compound; case; functional; remark; isotropic ²⁹Si hyperfine coupling a [MHz]; axial ²⁹Si hyperfine coupling b (A∥ = a + 2b) [MHz]
silicon; Bi–vacancy pair, charge -1, spin 1, about C3v symmetry, nucleus: Si with 4 Si at 2.36 to 2.37 Å, 3.92 Å from the atom with the most spin, mean of 6 alike; PBEsol on HSE06 geometries; the isotropic part lacks core polarization; -7.14; -1.72